Computed values

KRuV₂O₈ (space group No. 12) was studied in DFT (r2SCAN), where its effective mass of electrons along the crystallographic a axis equals 1.1 mₑ and its electron effective mass along b equals 1.9 mₑ.
La₆OsCl₁₁ (space group No. 12) was studied in r2SCAN+rVV10, where its out-of-plane (⊥ ab) electron effective mass m* equals 47 mₑ.
Within r2SCAN+U+rVV10, Cu2NiBr8 (space group P-1) is found to have a conduction-band effective mass at 18° from [11̄1] of 4.3 mₑ, a conduction-band effective mass at 21° from [111̄] of 7.0 mₑ and a conduction-band effective mass at 12° from [011] of 24 mₑ.
KRuCl₄ (space group No. 2) was studied in r2SCAN+rVV10, where its conduction-band effective mass at 11° from [110] equals 3.7 mₑ and its conduction-band effective mass at 4° from [11̄0] equals 15 mₑ.
Within DFT (r2SCAN), RbNaBiF₆ (space group No. 163) is found to have an ab-plane effective electron mass of 12 mₑ and an electron m* (∥ c) of 21 mₑ.
KCu₂(SO₄)₂(OH)₂ (space group No. 12) was studied in DFT (r2SCAN), where its electron effective mass along b equals 1.6 mₑ.
Within r2SCAN+U+rVV10, RbFe₂AuBr₈ (space group No. 2) is found to have an electron effective mass m* along a direction tilted 3° from the reciprocal axis a* of 12 mₑ and a conduction-band effective mass at 3° to the b direction of 18 mₑ.
K3BiF7 (space group Cm) was studied in DFT (r2SCAN), where its effective electron mass at 8° to the a direction equals 16 mₑ and its electron mass 8° off the ab-plane normal equals 30 mₑ.
Cs₈I₃Br₄ (space group No. 12) was studied in r2SCAN+rVV10, where its electron effective mass along b equals 0.62 mₑ, its effective mass of electrons along the crystallographic a axis equals 0.63 mₑ and its out-of-plane (⊥ ab) electron effective mass m* equals 2.4 mₑ.
Within r2SCAN+U+rVV10, FeCl6 (space group P-1) is found to have a conduction-band effective mass at 2° from [011̄] of 1.1 mₑ and an effective electron mass at 2° to the a direction of 20 mₑ.
Ag2CdF6 (space group P-1) was studied in DFT (r2SCAN), where its conduction-band effective mass at 6° from [101̄] equals 10 mₑ and its electron effective mass m* along a direction tilted 29° from the reciprocal axis a* equals 29 mₑ.